Calculated properties

[LDA] TiZrTaSe₆, Co on the Ti site (Co_{Ti}) in a sheet, 1 out of 4 (remark: doubtful: it includes the strain energy of another functional's geometry): substitutional energy = 3.34 eV
[r²SCAN+rVV10] tetragonal YAgSe₂ (1 0 0) surface (space group P-42₁m), film thickness 16.6 Å (remark: doubtful: it includes the strain energy of another functional's geometry): E_surf = 0.73 J/m^2
[LDA] trigonal Zr₅Te₆ (space group P-3m1), Mg on the Zr site (Mg_{Zr}) (site 1 of 4), 1 out of 15: density of states within about 0.4 eV of the Fermi energy = 0.715 states/eV per atom
[PBEsol] triclinic Ba₂Al₃ (space group P-1), Zn on the Al site (Zn_{Al}) (site 1 of 2), 1 out of 18: substitutional energy = 0.05 eV